Simulation summary

According to r2SCAN, of the electrons alone, at long wavelengths, NaSbSe2 [R-3m] has a birefringence of 1.101 and a refractive index of 3.262.
At the r2SCAN, from the Fermi surface level, tetragonal WAl [P4/nmm] shows a mean plasma frequency of 4.57 eV.
At the r2SCAN level, an orthorhombic RhCuSi(210) slab [Pnma] shows a work function of 4.92 eV.
At the rev-vdW-DF2 level, trigonal Bi<sub>2</sub>PTe<sub>3</sub>IBr<sub>2</sub> [P31m] shows a net magnetic moment of 0.00 μB/atom.
At the r2SCAN+rVV10 level, ScTe [P4/nmm] shows a bulk modulus of 60 GPa.
At the isotropic Eliashberg theory in PBEsol level, trigonal ScAsS [P3m1] shows a superconducting temperature by isotropic Eliashberg theory of 0.8 K.
At the strained cells' levels (r2SCAN, without spin-orbit coupling) level, rhombohedral ordered Sn<sub>0.5</sub>Ge<sub>0.5</sub>Te [R3m] (temperature: 600, bands: hse06, carriers: electrons, doping: 19) shows an electrons' deformation potential of 2.6 eV.
According to Boltzmann equation in r2SCAN, Zr4O5N2 [I4cm] has a share of the lattice thermal conductivity that is tunnelling between modes at 300 K by the Boltzmann equation in r2SCAN of 16.55 %, a ratio of the best direction's lattice thermal conductivity to the worst's at 300 K by the Boltzmann equation in r2SCAN of 1.07, a lattice thermal conductivity in its worst direction at 300 K by the Boltzmann equation in r2SCAN of 6.53 W/(m K), a mean width of the phonons, as a share of their frequency, at 300 K by the Boltzmann equation in r2SCAN of 2.70 %, a mean lattice thermal conductivity at 300 K by the Boltzmann equation in r2SCAN of 6.68 W/(m K) and a mean lattice thermal conductivity in r2SCAN at 300 K in grains of 20 nm of 2.7 W/(m K).
At the r2SCAN level, orthorhombic Lu<sub>3</sub>SiSe<sub>2</sub> [Immm] shows a net magnetic moment of 0.00 μB/atom.
At the r2SCAN level, tetragonal CrTiNbO<sub>6</sub> [P-42<sub>1</sub>m] (remark: the magnetic order is undecided) shows a net magnetic moment of 0.33 μB/atom.
According to r2SCAN+rVV10, a tetragonal KLiMgSbP(101) slab [P4/nmm] has a work function of 2.48 eV.
According to PBEsol, orthorhombic Ti<sub>3</sub>Re<sub>6</sub>Al [Amm2] has a volume of 14.6 Å³/atom.